Simulation summary

formula & space group & system & method & result \\
\hline
Hf2CN & P-3m1, No. 164 & - & GGA-PBE & density of states N(E) averaged over approximately EF ± 0.2 eV 0.287 states/eV per atom; average band velocity magnitude at EF 5.555 10⁵ m/s \\
CdGeN2 & P3m1 & C substituting for N (next to 1 Ge), 5.56% C & GGA-PBE & density of states N(E) averaged over approximately EF ± 0.4 eV 0.163 states/eV per atom \\